First-principles data

crystal & symmetry & system & functional & result \\
\hline
GaVCSn & P3m1 & on the lattice of GaVCGe & LDA & density of states within about 0.2 eV of the Fermi level 0.652 states/eV per atom; mean Fermi velocity 2.648 10⁵ m/s \\
B31 NiSi & - & -1.5% biaxial (100) strain at constant perpendicular cell length & PBEsol & density of states within about 0.2 eV of the Fermi level 0.281 states/eV per atom \\
W2Mo & Fmmm & - & PBEsol & density of states within about 0.2 eV of the Fermi level 0.522 states/eV per atom \\
CrNi3 & R-3m & -1.2% biaxial strain in the (0001) plane & PBEsol & density of states within about 0.2 eV of the Fermi level 1.508 states/eV per atom; mean Fermi velocity 2.452 10⁵ m/s; spin polarisation near the Fermi level -25.98 %; largest spin moment on one atom 0.376 μB \\
Co$_{2}$P & Fm$\bar{3}$m & - & PBEsol & density of states within about 0.2 eV of the Fermi level 0.539 states/eV per atom; mean Fermi velocity 4.786 10⁵ m/s; shear modulus (Hill average) 121.7 GPa; Young's modulus (Hill average) 314.3 GPa; elastic constant C11 468.1 GPa; elastic constant C12 142.5 GPa \\
Si5C4Ge & I-4m2 & +0.5% uniaxial strain along [001] & r2SCAN & density of states within about 0.2 eV of the Fermi level 0.143 states/eV per atom; energy relative to the unstrained cell 0.220 meV/atom; uniaxial stress, positive in tension 1.414 GPa \\
PdFeMg & Imma & - & PBE & density of states within about 0.2 eV of the Fermi level 0.622 states/eV per atom; spin polarisation near the Fermi level -39.89 %; largest spin moment on one atom 2.683 μB \\
CuLi$_{2}$As & Fm$\bar{3}$m & - & PBE & density of states within about 0.2 eV of the Fermi level 0.311 states/eV per atom; mean Fermi velocity 5.550 10⁵ m/s \\